First-principles data

FeCuZn4 [P6/mmm] by PW91 → net magnetic moment 0.38 μB per atom
tetragonal Ce2BiO2 [I4/mmm, No. 139], biaxially strained by +1.5% in the (100) plane by GGA-PBEsol → net magnetic moment 0.23 μB per atom
rhombohedral LaBiFe2O6 [R3, No. 146] by DFT-LDA → net magnetic moment 0.84 μB per atom
hexagonal Mo3VTe8 [P-6m2, No. 187], biaxially strained by -3% in the (0001) plane by DFT-LDA → net magnetic moment 0.07 μB per atom